First-principles data

compound, symmetry, system, theory, remark, result
(110)-oriented zinc-blende GaP surface, -, 7.8 Å slab, GGA-PBE, -, mean distance to the nearest neighbour 2.357 Å; distance between the film's outermost nuclei 6.275 Å; shortest distance between two atoms 2.345 Å
(001)-oriented Si6 V1 W2 surface, Immm, 19.0 Å slab, MACE-MPA-0 (machine-learned potential), -, surface energy 2.55 J/m2
I1 P1 W1, P6₃mc, "isolated sheet, 2-layer slab", PBE+D3(BJ), -, cleavage energy 1.42 J/m2
L10 VIr, -, biaxially strained by +0.75% in the (001) plane, DFT-LDA, -, density of states within about 0.4 eV of the Fermi level 1.065 states/eV per atom
(110)-oriented Co1 Ti1 surface, Pm-3m, 10.4 Å slab, PET-OMat-S (machine-learned potential), -, surface energy 1.71 J/m2
Ga4 In2 La1, Cmm2, -, DFT-LDA, doubtful, density of states within about 0.4 eV of the Fermi level 0.217 states/eV per atom
Cl1 H1 K2, R-3m, -, GGA-PBE, without LO-TO splitting, highest zone-center phonon 580 cm-1
Ga12TeS5Se6, P31m, -, PET-OMAD-S+D3(BJ) (machine-learned potential), -, bulk modulus 37 GPa